First-principles data

Compound & System & Theory & Remark & Oxygen insertion energy referenced to O$_{2}$ at 0 K, uncorrected [eV] \\
\hline
polar Pca2_1 Hf$_{0.5}$Zr$_{0.5}$O$_{2}$(001) slab between the (110) faces of two molybdenum electrodes shorted together & 8 cation planes, ordered alloy, bcc Mo strained to fit, abrupt single-domain slab, polarization taken from cubic fluorite, bottom to top, O interstitial sitting between cation planes 2 and 3 from the bottom, one per 79 Å², neutral cell & PBEsol with a finer k-mesh on r2SCAN+rVV10 geometries & not checked against measurements & 1.24 \\